DFT results

Compound & Space group & System & Method & Remark & Result \\
\hline
Sr8MnGe & P4/nmm & wavelength: 555, thickness: 10 & r2SCAN, for the best-conducting or the mean polarisation & above a zero of ε1 at 0.22 eV that is too damped to count & energy of the first plasmon for the polarisation of highest conductivity or averaged over polarisations 4.22 eV \\
Cu2 Hg1 Te4 Ti1 & P-42m & temperature: 300 & Boltzmann equation in PET-MAD, on a structure that the potential relaxed and DFT didn't & - & average lattice thermal conductivity at 300 K from the Boltzmann transport equation with a machine-learned potential 1.34 W/m-K; largest eigenvalue of the κl tensor at 300 K (MLIP + BTE) 1.41 W/m-K; Boltzmann-transport lattice thermal conductivity κl along the poorest-conducting direction at 300 K from a machine-learned force field 1.20 W/m-K; lattice thermal conductivity anisotropy ratio κ_max/κ_min at 300 K (BTE, machine-learned potential) 1.18; average isotopically pure lattice thermal conductivity at 300 K (BTE, machine-learning potential) 1.36 W/m-K; average phonon broadening relative to mode frequency at 300 K from the BTE with a machine-learning force field 2.80 % \\
Cu3 P1 S1 Se3 & Cm & - & r2SCAN meta-GGA & - & density 5.21 g/cm3; E_compound − E_competing phases 11 meV per atom; cohesive energy 3.44 eV per atom \\
In1 Nb6 Sn1 & Pm-3 & - & r2SCAN meta-GGA & - & bulk modulus K 166 GPa \\